Computed values

Crystal, Space group, Case, Method, E_f [eV per atom], experimental value
CuRh2TbB2, Cmmm, -, r²SCAN, -0.5, -
Ag2KSbS4, I-42m, -, HSEsol, -0.5, -
ZnKSb, P63/mmc, -, HSE, -0.5, -
BaSrFe2O5, C2, -, r2SCAN+rVV10, -2.4, -
LiSbO3, C2/m, -, HSE, -1.7, -
FeGaN2F6, Ima2, -, r2SCAN+U, -2.2, -
TlKTe2, I-4, -, r2SCAN+rVV10, -0.6, -
α-GeTe, -, -, GGA-PBE, -0.1, formation enthalpy -33.5 kJ/mol
CdNa2O2, Pccn, -, r²SCAN, -1.3, -
Bi3YSe3S3, C2/m, -, r2SCAN+rVV10, -0.9, -
Ni2TiSc, Fm-3m, -, r²SCAN, -0.4, -
NaIrIn4, Cmme, no spin, r²SCAN, -0.1, -
ZrTeI, R-3m, -, r2SCAN+rVV10, -1.0, -
NiFe5O8, C2/m, -, r2SCAN+U, -1.6, -
Th3GeO4, P-3m1, -, r²SCAN, -3.1, -
Ba3Li4As4, Immm, -, HSEsol, -1.1, -
fluorite-type RhH2, -, -, r²SCAN, 0.0, -
Ti2ZrN3I3, Pmmn, -, r2SCAN+rVV10, -1.5, -
Ir2BaB2, I4/mmm, -, GGA-PBE, -0.5, -
CuBaLi3Se3, Cmme, -, r2SCAN+rVV10, -1.4, -
SnTl4S4, P21, -, r²SCAN, -0.5, -
MnF2, Fm-3m, -, r²SCAN, -2.9, MnF2 (P42/mnm): formation enthalpy -795.5 kJ/mol (298 K)
Cd2SiS4, I-42m, -, r²SCAN, -0.8, -
CrOF, P3m1, -, r2SCAN+rVV10, -2.6, -
Bi2MnCa, P4/nmm, -, r²SCAN, -0.5, -
MoTa2S6, Cm, -, r2SCAN+rVV10, -1.1, -
CsBiSe2O8, P-3, -, r²SCAN, -1.1, -
CrAgCs2I6, R-3m, -, r2SCAN+rVV10, -1.0, -
BiB2AsO6, P1, -, HSE, -1.8, -
FeTlO3, Pnma, -, r2SCAN+U, -1.3, -
Co8H, R-3m, -, r²SCAN, 0.0, -
NiCuKF6, P4/nmm, -, r2SCAN+U, -2.2, -